Compound; Space group; Functional; Remark; ΔE_mix vs. Pm3̄n Ti₃Ir and Pm3̄n Zr₃Ir [meV atom⁻¹]
Zr3Ti3Ir2; R32; PET-OMat-S (machine-learned potential); doubtful: the cell and its end members may not have kept one structure; 35.26